Relaxed structures from a DFT study of W on Ga's site near the interface of amorphous HfO2 on amorphous InGa3Zn2O8

They can include metastable forms and reference structures, such as a clean host or a free molecule. Learned potentials proposed many of the starting structures, and made any amorphous part.

A periodic cell (Ga29Hf40In10O160WZn20, charge +2, net moment 1 μB), relaxed in r2SCAN:
260
Lattice="11 0 0 0 11 0 0 0 25.96" pbc="T T T"
O 6.177 8.29 0.056
Ga 0.914 4.85 0.202
O 0.655 1.327 0.429
O 3.184 7.838 0.408
O 4.648 5.639 0.487
W 2.089 9.252 0.724
O 3.872 10.361 0.773
O 0.346 8.305 0.935
O 10.41 5.912 0.996
In 9.778 2.414 1.101
Zn 4.964 2.345 1.16
O 7.626 9.932 1.355
Zn 7.366 0.853 1.706
O 1.908 5.506 1.687
O 7.187 5.716 1.841
Zn 7.018 7.837 1.766
In 9.704 9.746 1.817
O 1.295 10.441 2.029
Ga 1.521 1.344 2.125
O 3.344 1.996 2.167
O 6.552 2.591 2.247
In 3.718 6.542 2.162
Ga 0.684 6.841 2.289
O 8.912 7.733 2.336
Ga 4.648 9.798 2.337
O 0.751 3.048 2.41
O 9.411 0.853 2.503
Ga 8.996 5.716 2.531
O 9.209 3.811 2.652
O 2.065 8.079 2.731
Zn 2.646 3.798 2.796
O 5.185 8.03 2.806
Zn 6.113 4.417 2.886
O 5.823 0.128 2.976
O 4.272 4.851 3.406
O 10.74 5.96 3.593
Zn 4.167 1.069 3.805
Zn 8.049 2.765 3.843
Ga 0.096 4.116 3.834
Ga 1.718 9.723 3.803
O 3.56 10.169 3.793
O 10.295 9.607 3.901
O 1.293 0.762 4.115
O 8.334 6.021 4.351
In 10.193 0.7 4.539
In 9.037 7.978 4.518
Ga 6.795 10.664 4.473
O 1.85 4.268 4.603
O 7.029 8.877 4.623
Ga 5.325 7.882 4.715
O 6.63 3.708 4.836
O 3.433 6.911 4.868
O 8.091 0.972 4.957
O 10.193 2.973 5.012
Ga 3.401 5.074 5.191
O 3.737 2.151 5.25
O 1.53 9.127 5.532
Ga 7.273 5.252 5.576
O 5.92 6.46 5.676
O 5.873 0.275 5.935
In 1.979 1.397 6.041
Zn 5.157 3.029 6.144
Ga 2.756 7.98 6.191
O 4.558 8.677 6.367
O 9.692 7.953 6.482
O 10.885 0.336 6.563
Zn 0.029 9.306 6.741
Ga 7.471 1.079 6.807
Ga 10.432 3.434 6.794
O 4.117 4.593 6.836
Ga 4.748 10.387 7.082
O 3.016 0.002 7.317
O 1.066 2.742 7.31
O 7.931 5.196 7.29
O 10.519 5.182 7.29
Zn 5.663 7.204 7.409
O 6.365 2.384 7.501
O 9.116 2.316 7.57
Ga 9.114 6.646 7.645
O 2 7.449 7.756
O 8.364 10.734 7.753
Ga 9.964 0.629 8.218
O 7.398 7.652 8.224
Zn 0.9 5.882 8.335
O 5.825 10.48 8.544
In 7.718 3.613 8.695
O 0.39 9.848 8.668
Ga 4.201 4.679 8.796
Ga 7.446 9.431 8.847
O 4.538 6.664 8.88
Ga 2.208 10.363 8.875
Zn 1.755 2.695 9.035
Zn 5.458 1.565 9.14
O 3.773 2.869 9.107
O 10.201 6.923 9.227
Ga 2.854 7.407 9.475
O 3.484 9.205 9.531
O 6.011 4.628 9.582
O 2.366 5.47 9.609
O 1.943 0.801 9.939
O 9.917 1.021 10.043
O 7.174 2.037 10.048
Ga 10.717 8.724 10.039
O 8.933 9.352 10.122
In 6.314 6.654 10.188
O 8.859 4.177 10.448
O 6.405 8.863 10.453
O 1.352 7.873 10.606
O 4.833 0.723 10.748
Ga 9.544 5.892 10.697
Ga 4.848 9.905 10.693
O 1.128 3.151 10.772
Ga 8.304 0.93 11.003
Zn 0.507 0.474 11.155
In 3.314 2.007 11.202
O 8.133 6.884 11.178
Ga 1.839 4.813 11.435
Zn 7.197 3.468 11.534
O 3.546 4.037 11.662
O 10.969 5.337 11.687
Ga 7.931 8.824 11.681
O 5.046 6.717 11.844
O 0.074 9.628 11.848
In 10.252 3.151 12.016
O 7.679 10.69 12.206
O 4.495 9.389 12.394
O 8.327 2.112 12.483
Ga 4.723 5.091 12.507
Ga 1.13 8.062 12.499
O 10.962 1.304 12.828
O 2.096 6.339 12.819
O 2.784 0.948 12.912
O 6.228 4.155 12.953
Zn 5.67 8.071 13.189
O 1.28 3.745 13.33
O 10.57 7.428 13.391
O 7.569 8.258 13.371
Zn 10.34 10.42 13.463
Zn 3.434 10.236 13.643
O 9.694 4.206 13.8
Hf 0.227 5.54 13.866
Hf 7.397 0.814 14.081
Hf 1.55 1.963 14.095
O 2.094 8.636 14.059
O 4.276 5.258 14.349
Zn 8.902 7.477 14.52
O 5.713 2.034 14.674
Hf 3.159 6.934 14.704
O 8.894 10.678 14.742
Hf 5.713 4.026 15.012
O 4.895 7.96 14.962
O 0.485 10.773 15.053
O 8.46 2.143 15.334
O 6.096 10.628 15.266
O 1.638 5.682 15.363
O 3.028 2.472 15.48
O 3.273 10.602 15.535
O 7.297 5.08 15.576
O 10.045 5.972 15.605
O 0.409 2.162 15.775
Hf 9.098 4.106 15.789
Hf 9.917 0.845 16.117
Hf 4.577 1.014 16.09
O 7.917 7.892 16.143
Hf 1.542 9.471 16.147
Hf 6.139 8.872 16.408
O 2.679 7.685 16.598
O 10.967 8.12 16.7
O 5.381 3.929 16.993
O 10.927 4.118 17.037
Hf 1.812 2.999 17.142
Hf 0.653 6.217 17.064
O 5.441 7.19 17.532
O 10.077 10.386 17.524
O 5.918 1.204 17.607
O 8.408 4.265 17.705
Hf 9.107 8.498 17.719
Hf 6.82 5.638 17.767
O 9.479 1.813 17.913
O 3.465 1.872 17.878
O 4.912 9.709 17.942
O 7.46 9.703 17.894
O 2.089 10.126 17.898
O 2.163 4.831 18.012
Hf 3.664 8.079 18.419
O 1.018 1.838 18.597
O 8.217 6.846 18.659
Hf 5.252 2.861 18.767
Hf 10.024 3.63 18.878
O 10.728 5.755 18.896
O 1.626 7.505 18.966
Hf 6.332 10.918 19.184
Hf 9.969 0.388 19.292
Hf 2.597 0.526 19.311
O 5.994 4.806 19.365
O 10.103 8.443 19.538
O 3.826 6.515 19.716
O 6.864 2.104 19.8
Hf 1.743 5.604 19.9
O 4.574 0.925 19.996
O 3.17 9.429 20.088
O 8.819 4.514 20.244
O 0.697 10.794 20.201
O 8.253 10.784 20.151
O 4.133 3.442 20.381
O 0.668 3.899 20.353
Hf 9.43 6.491 20.406
O 9.776 2.073 20.501
Hf 0.951 8.762 20.464
O 6.038 9.687 20.916
Hf 4.726 5.305 21.149
O 2.317 1.594 21.186
Hf 7.654 3.186 21.282
O 0.374 6.803 21.25
O 7.988 7.642 21.304
Hf 0.508 2.295 21.542
O 2.61 5.544 21.713
Hf 4.284 9.017 21.841
Hf 7.949 9.582 21.806
Hf 4.221 1.988 21.92
O 6.649 4.857 21.896
O 10.083 9.485 21.942
O 2.224 8.424 22.146
O 5.206 7.143 22.157
O 6.247 2.061 22.533
O 9.163 5.678 22.466
O 4.199 10.957 22.542
O 4.249 3.896 22.833
Hf 7.292 6.556 22.935
O 8.716 2.798 22.991
Hf 1.588 6.728 23.027
O 0.452 3.447 23.169
O 0.363 0.874 23.303
O 8.436 10.772 23.515
O 7.139 8.577 23.556
Hf 10.459 10.14 23.718
Hf 9.629 4.389 23.942
O 0.264 8.228 23.974
O 4.199 8.958 23.972
O 3.147 1.7 24.104
O 3.142 6.199 24.229
O 5.905 5.766 24.344
Hf 7.195 2.111 24.4
O 0.337 5.798 24.539
Hf 3.971 10.884 24.556
Hf 1.24 2.164 24.675
Hf 4.117 4.354 24.733
O 8.513 6.407 24.786
O 5.959 0.274 24.933
Hf 4.738 7.308 24.969
O 8.031 3.839 25.133
O 1.93 10.245 25.125
Hf 7.39 9.836 25.201
O 5.483 2.95 25.394
Hf 10.163 7.334 25.4
O 2.329 3.78 25.515
O 9.446 9.346 25.481
O 10.685 3.518 25.578
O 8.294 1.229 25.904
Zn 7.004 5.262 25.941

A periodic cell (Ga29Hf40In10O160WZn20, charge +1, net moment 2 μB), relaxed in r2SCAN:
260
Lattice="11 0 0 0 11 0 0 0 25.96" pbc="T T T"
O 6.204 8.285 0.035
Ga 0.904 4.84 0.214
O 0.654 1.331 0.42
O 3.185 7.838 0.413
O 4.636 5.636 0.485
W 2.086 9.258 0.722
O 3.873 10.36 0.757
O 0.35 8.295 0.923
O 10.403 5.907 0.987
In 9.766 2.416 1.099
Zn 4.971 2.349 1.171
O 7.627 9.936 1.34
Zn 7.37 0.854 1.717
O 1.905 5.514 1.68
O 7.181 5.73 1.839
Zn 7.016 7.858 1.777
In 9.71 9.749 1.811
O 1.303 10.448 2.007
Ga 1.515 1.355 2.127
O 3.338 2.001 2.157
O 6.57 2.602 2.229
In 3.714 6.545 2.178
Ga 0.683 6.848 2.283
O 8.915 7.743 2.329
Ga 4.631 9.809 2.343
O 0.747 3.068 2.389
O 9.409 0.849 2.494
Ga 8.99 5.726 2.532
O 9.209 3.823 2.643
O 2.058 8.088 2.728
Zn 2.65 3.797 2.802
O 5.183 8.04 2.797
Zn 6.117 4.416 2.892
O 5.813 0.135 2.974
O 4.272 4.851 3.407
O 10.738 5.974 3.588
Zn 4.153 1.072 3.806
Ga 0.092 4.126 3.827
Ga 1.677 9.723 3.806
O 3.531 10.179 3.784
Zn 8.068 2.778 3.86
O 10.364 9.597 3.882
O 1.287 0.782 4.099
O 8.336 6.031 4.351
In 10.194 0.699 4.541
In 9.056 7.986 4.518
Ga 6.796 10.667 4.47
O 1.845 4.274 4.597
O 7.039 8.878 4.611
Ga 5.335 7.887 4.712
O 6.633 3.714 4.834
O 3.429 6.911 4.865
O 8.094 0.977 4.959
O 10.179 2.991 5.006
O 3.736 2.167 5.245
Ga 3.4 5.073 5.196
Ga 7.276 5.259 5.577
O 1.54 9.143 5.55
O 5.915 6.461 5.677
O 5.878 0.272 5.941
In 1.979 1.403 6.041
Zn 5.162 3.034 6.139
Ga 2.759 7.982 6.193
O 4.562 8.678 6.372
O 9.691 7.969 6.491
O 10.889 0.347 6.572
Ga 7.473 1.083 6.805
Ga 10.433 3.446 6.79
O 4.115 4.594 6.845
Zn 0.032 9.318 6.752
Ga 4.749 10.389 7.086
O 3.023 0.017 7.33
O 1.073 2.769 7.307
O 7.923 5.207 7.297
O 10.515 5.198 7.285
Zn 5.663 7.211 7.409
O 6.362 2.386 7.506
O 9.122 2.328 7.579
Ga 9.116 6.651 7.645
O 2.006 7.449 7.764
O 8.362 10.748 7.776
Ga 9.966 0.645 8.228
O 7.396 7.656 8.239
Zn 0.907 5.882 8.325
O 5.816 10.475 8.561
In 7.718 3.618 8.693
O 0.392 9.854 8.682
Ga 4.204 4.677 8.799
O 4.542 6.662 8.888
Ga 7.447 9.436 8.855
Ga 2.21 10.368 8.878
Zn 1.748 2.692 9.036
Zn 5.459 1.558 9.138
O 3.771 2.868 9.122
O 10.203 6.927 9.235
Ga 2.856 7.408 9.482
O 3.481 9.207 9.546
O 6.013 4.621 9.611
O 2.365 5.472 9.618
O 1.948 0.802 9.954
O 7.175 2.037 10.049
Ga 10.718 8.721 10.04
O 9.916 1.033 10.063
O 8.936 9.355 10.137
In 6.32 6.658 10.187
O 8.86 4.176 10.46
O 6.408 8.863 10.469
O 1.353 7.874 10.618
Ga 9.546 5.894 10.697
Ga 4.852 9.91 10.692
O 4.85 0.728 10.766
O 1.12 3.152 10.777
Ga 8.295 0.927 11.007
Zn 0.506 0.475 11.163
In 3.323 2.009 11.199
O 8.135 6.881 11.194
Ga 1.836 4.816 11.43
Zn 7.179 3.468 11.523
O 3.54 4.037 11.677
O 10.969 5.343 11.694
Ga 7.934 8.82 11.688
O 5.052 6.718 11.851
O 0.078 9.633 11.861
In 10.241 3.147 12.004
O 7.679 10.688 12.217
O 4.493 9.393 12.398
O 8.311 2.111 12.492
Ga 4.725 5.092 12.505
Ga 1.129 8.068 12.504
O 10.963 1.311 12.844
O 2.096 6.346 12.828
O 2.791 0.958 12.918
O 6.225 4.15 12.96
Zn 5.667 8.076 13.189
O 1.287 3.757 13.336
O 10.572 7.433 13.404
O 7.566 8.262 13.383
Zn 10.332 10.42 13.465
Zn 3.431 10.242 13.642
O 9.699 4.199 13.802
Hf 0.226 5.541 13.864
Hf 7.397 0.816 14.078
Hf 1.556 1.98 14.089
O 2.095 8.639 14.068
O 4.274 5.258 14.352
Zn 8.903 7.482 14.522
O 5.714 2.03 14.677
Hf 3.157 6.931 14.703
O 8.884 10.676 14.747
Hf 5.703 4.021 15.012
O 4.892 7.958 14.965
O 0.465 10.746 15.065
O 8.465 2.142 15.336
O 6.089 10.625 15.269
O 1.636 5.681 15.363
O 3.038 2.482 15.484
O 3.264 10.607 15.537
O 7.288 5.076 15.576
O 10.041 5.969 15.607
O 0.427 2.138 15.779
Hf 9.091 4.107 15.784
Hf 9.917 0.838 16.117
Hf 4.578 1.01 16.091
O 7.916 7.888 16.145
Hf 1.542 9.463 16.146
Hf 6.137 8.869 16.408
O 2.678 7.676 16.601
O 10.964 8.114 16.706
O 5.38 3.922 16.997
O 10.924 4.106 17.028
Hf 1.813 2.988 17.144
Hf 0.649 6.21 17.062
O 5.441 7.184 17.534
O 10.067 10.381 17.528
O 5.918 1.198 17.608
O 8.405 4.259 17.702
Hf 9.104 8.491 17.724
Hf 6.816 5.631 17.768
O 9.48 1.81 17.912
O 3.464 1.862 17.881
O 4.909 9.703 17.941
O 7.455 9.694 17.898
O 2.09 10.116 17.899
O 2.159 4.822 18.008
Hf 3.661 8.073 18.419
O 1.016 1.822 18.598
O 8.214 6.837 18.658
Hf 5.252 2.852 18.771
Hf 10.022 3.625 18.874
O 10.724 5.747 18.891
O 1.623 7.5 18.968
Hf 6.336 10.914 19.188
Hf 9.98 0.388 19.29
Hf 2.601 0.514 19.313
O 5.995 4.797 19.367
O 10.102 8.43 19.538
O 3.82 6.497 19.705
O 6.868 2.095 19.797
Hf 1.743 5.599 19.898
O 4.576 0.917 19.995
O 3.175 9.42 20.087
O 8.264 10.78 20.145
O 8.815 4.506 20.239
O 0.703 10.784 20.2
O 0.667 3.893 20.344
O 4.135 3.432 20.383
Hf 9.43 6.481 20.408
O 9.776 2.07 20.502
Hf 0.946 8.754 20.471
O 6.047 9.688 20.917
Hf 4.725 5.298 21.15
O 2.317 1.591 21.18
O 0.375 6.789 21.248
Hf 7.651 3.18 21.285
O 7.991 7.636 21.295
Hf 0.508 2.293 21.542
O 2.61 5.534 21.709
Hf 4.29 9.009 21.84
Hf 7.964 9.575 21.802
Hf 4.216 1.983 21.93
O 6.648 4.849 21.898
O 10.106 9.468 21.934
O 5.217 7.138 22.125
O 2.229 8.411 22.142
O 6.244 2.054 22.525
O 9.16 5.674 22.456
O 4.192 10.948 22.535
O 4.251 3.895 22.834
Hf 7.288 6.558 22.931
O 8.708 2.801 22.993
Hf 1.589 6.716 23.031
O 0.448 3.449 23.161
O 0.365 0.875 23.291
O 7.15 8.579 23.54
O 8.46 10.761 23.497
Hf 10.478 10.131 23.715
Hf 9.621 4.392 23.945
O 0.275 8.215 23.97
O 4.209 8.947 23.967
O 3.146 1.694 24.088
O 3.147 6.201 24.218
O 5.902 5.776 24.344
Hf 7.18 2.117 24.405
O 0.334 5.789 24.535
Hf 3.963 10.874 24.552
Hf 1.239 2.163 24.671
Hf 4.114 4.359 24.738
O 8.517 6.395 24.772
O 5.957 0.269 24.906
Hf 4.737 7.31 24.999
O 8.025 3.84 25.139
O 1.924 10.239 25.101
Hf 7.399 9.846 25.193
O 5.474 2.947 25.387
Hf 10.164 7.329 25.397
O 2.322 3.782 25.502
O 9.452 9.338 25.461
O 10.678 3.512 25.569
O 8.284 1.215 25.881
Zn 7.007 5.272 25.944

A periodic cell (Ga29Hf40In10O160WZn20, charge +1), relaxed in r2SCAN:
260
Lattice="11 0 0 0 11 0 0 0 25.96" pbc="T T T"
O 6.235 8.29 0.012
Ga 0.929 4.832 0.227
O 0.633 1.333 0.436
O 3.307 7.958 0.362
O 4.66 5.668 0.459
O 4.006 10.871 0.691
W 2.195 9.32 0.789
O 0.493 8.289 0.917
O 10.432 5.91 1.004
Zn 4.828 1.885 1.06
In 9.736 2.427 1.083
O 7.677 9.926 1.346
Zn 7.325 0.809 1.708
O 1.946 5.53 1.674
Zn 6.996 7.927 1.798
In 9.764 9.769 1.814
O 7.167 5.742 1.851
In 3.752 6.583 2.134
O 1.237 10.459 2.056
Ga 1.463 1.373 2.162
O 3.252 2.023 2.244
O 6.403 2.483 2.217
Ga 0.707 6.844 2.302
O 8.934 7.742 2.326
Ga 4.318 9.801 2.33
O 0.694 3.1 2.383
O 9.385 0.868 2.499
Ga 8.978 5.712 2.542
O 9.1 3.796 2.611
Zn 6.041 4.345 2.73
Zn 2.653 3.831 2.772
O 2.072 8.08 2.776
O 5.167 8.052 2.828
O 5.717 0.03 2.953
O 4.274 4.88 3.387
O 10.74 5.937 3.583
Zn 4.174 1.099 3.817
Zn 7.933 2.727 3.758
Ga 1.65 9.737 3.842
Ga 0.116 4.12 3.855
O 10.302 9.624 3.915
O 3.474 10.231 3.958
O 1.216 0.808 4.137
O 8.351 6.029 4.36
Ga 6.719 10.631 4.429
In 10.136 0.732 4.548
In 9.028 7.994 4.51
O 1.864 4.256 4.604
O 7.027 8.863 4.646
Ga 5.31 7.869 4.707
O 6.596 3.694 4.813
O 8.029 0.957 4.928
O 3.416 6.903 4.889
O 10.184 2.992 5.011
Ga 3.417 5.071 5.178
O 3.735 2.166 5.278
Ga 7.256 5.236 5.532
O 1.469 9.095 5.56
O 5.909 6.447 5.67
O 5.841 0.248 5.926
In 1.971 1.405 6.028
Zn 5.159 3.049 6.139
Ga 2.729 7.976 6.193
O 4.541 8.654 6.383
O 9.654 7.956 6.489
O 10.837 0.336 6.574
Ga 7.417 1.047 6.773
Ga 10.42 3.438 6.789
O 4.114 4.603 6.846
Zn 10.98 9.315 6.758
Ga 4.713 10.371 7.07
O 1.051 2.738 7.311
O 7.91 5.185 7.263
O 10.505 5.183 7.295
O 2.987 10.997 7.318
Zn 5.643 7.182 7.4
O 6.348 2.366 7.498
O 9.102 2.329 7.566
Ga 9.092 6.63 7.631
O 1.996 7.436 7.771
O 8.325 10.742 7.761
Ga 9.922 0.655 8.21
O 7.373 7.636 8.24
Zn 0.889 5.884 8.335
O 5.788 10.464 8.543
In 7.704 3.608 8.675
O 0.381 9.833 8.679
Ga 4.193 4.674 8.796
Ga 7.422 9.423 8.843
O 4.531 6.656 8.894
Ga 2.189 10.354 8.872
Zn 1.745 2.687 9.032
Zn 5.445 1.55 9.133
O 3.763 2.866 9.117
O 10.183 6.918 9.225
Ga 2.844 7.399 9.481
O 3.462 9.2 9.547
O 6.008 4.619 9.59
O 2.355 5.462 9.616
O 1.936 0.795 9.941
O 9.899 1.02 10.04
O 7.162 2.034 10.041
Ga 10.703 8.711 10.035
O 8.921 9.347 10.12
In 6.311 6.653 10.185
O 8.851 4.173 10.439
O 6.397 8.864 10.459
O 1.336 7.856 10.614
Ga 9.536 5.887 10.693
Ga 4.837 9.904 10.687
O 4.83 0.723 10.755
O 1.119 3.145 10.772
Ga 8.288 0.932 11.002
Zn 0.49 0.468 11.143
In 3.304 2.003 11.201
O 8.126 6.878 11.186
Ga 1.832 4.807 11.433
Zn 7.179 3.471 11.511
O 3.539 4.032 11.673
O 10.961 5.333 11.689
Ga 7.927 8.823 11.68
O 5.048 6.712 11.85
O 0.068 9.624 11.851
In 10.239 3.154 12.013
O 7.674 10.691 12.208
O 4.495 9.387 12.393
O 8.313 2.118 12.48
Ga 4.719 5.087 12.512
Ga 1.126 8.06 12.5
O 10.949 1.304 12.817
O 2.096 6.335 12.824
O 2.775 0.943 12.911
O 6.231 4.155 12.948
Zn 5.672 8.071 13.188
O 1.276 3.739 13.329
O 10.572 7.423 13.398
O 7.572 8.261 13.374
Zn 10.344 10.423 13.463
Zn 3.438 10.239 13.64
O 9.696 4.207 13.804
Hf 0.234 5.536 13.871
Hf 7.396 0.816 14.08
Hf 1.533 1.953 14.094
O 2.095 8.635 14.058
O 4.289 5.258 14.36
Zn 8.904 7.471 14.521
O 5.709 2.036 14.672
Hf 3.166 6.935 14.705
O 8.902 10.683 14.738
Hf 5.738 4.03 15.011
O 4.901 7.961 14.964
O 0.506 10.801 15.049
O 8.45 2.145 15.334
O 6.105 10.631 15.266
O 1.65 5.678 15.367
O 3.007 2.45 15.483
O 3.291 10.593 15.534
O 7.322 5.081 15.575
O 10.061 5.968 15.612
O 0.375 2.197 15.759
Hf 9.123 4.099 15.799
Hf 9.916 0.853 16.114
Hf 4.583 1.018 16.095
O 7.929 7.9 16.142
Hf 1.552 9.478 16.146
Hf 6.149 8.876 16.413
O 2.686 7.686 16.598
O 10.979 8.126 16.696
O 5.395 3.922 16.987
Hf 1.813 3.004 17.14
O 10.949 4.131 17.051
Hf 0.678 6.228 17.073
O 5.454 7.191 17.531
O 10.092 10.392 17.516
O 5.929 1.206 17.603
O 8.424 4.267 17.706
Hf 9.119 8.501 17.723
Hf 6.838 5.64 17.77
O 9.484 1.824 17.906
O 3.474 1.887 17.881
O 4.925 9.712 17.942
O 7.472 9.707 17.896
O 2.101 10.138 17.887
O 2.19 4.833 18.018
Hf 3.679 8.085 18.425
O 1.014 1.827 18.575
O 8.236 6.845 18.653
Hf 5.266 2.862 18.776
Hf 10.041 3.634 18.886
O 10.749 5.756 18.898
O 1.646 7.502 18.966
Hf 6.361 10.933 19.195
Hf 10.008 0.404 19.28
Hf 2.624 0.528 19.313
O 6.008 4.808 19.36
O 10.123 8.435 19.53
O 6.891 2.102 19.793
O 3.861 6.551 19.751
Hf 1.765 5.605 19.911
O 4.599 0.939 19.978
O 3.184 9.445 20.077
O 8.299 10.786 20.146
O 8.834 4.515 20.242
O 0.723 10.797 20.196
O 4.16 3.458 20.399
O 0.685 3.901 20.351
Hf 9.46 6.483 20.411
O 9.798 2.078 20.505
Hf 0.962 8.764 20.48
O 6.084 9.684 20.914
O 2.332 1.621 21.149
Hf 4.75 5.314 21.18
Hf 7.669 3.185 21.292
O 0.403 6.793 21.25
O 8.012 7.628 21.288
Hf 0.527 2.297 21.554
O 2.632 5.532 21.72
Hf 4.31 9.037 21.83
Hf 8.015 9.566 21.794
Hf 4.221 2.016 21.945
O 6.681 4.869 21.886
O 10.167 9.443 21.926
O 2.256 8.414 22.137
O 5.225 7.144 22.228
O 6.258 2.082 22.519
O 9.202 5.673 22.461
O 4.201 10.974 22.473
O 4.293 3.932 22.863
Hf 7.344 6.553 22.943
O 8.716 2.818 23.008
Hf 1.624 6.719 23.046
O 0.468 3.442 23.178
O 0.404 0.868 23.289
O 7.211 8.566 23.543
O 8.539 10.722 23.488
Hf 10.532 10.119 23.715
O 4.241 8.993 23.944
O 3.154 1.728 24.008
Hf 9.645 4.393 23.966
O 0.32 8.211 23.98
O 3.174 6.209 24.24
Hf 7.165 2.129 24.42
O 5.977 5.744 24.353
Hf 3.994 10.912 24.521
O 0.375 5.787 24.551
Hf 1.26 2.152 24.687
O 6.035 0.25 24.792
Hf 4.156 4.344 24.791
O 8.583 6.389 24.782
Hf 4.8 7.32 24.901
O 1.999 10.29 25.149
O 8.056 3.828 25.186
Hf 7.447 9.846 25.19
O 5.447 2.865 25.418
Hf 10.228 7.339 25.426
O 2.351 3.76 25.532
O 9.52 9.346 25.495
O 10.703 3.513 25.575
O 8.274 1.196 25.882
Zn 7.082 5.319 25.95
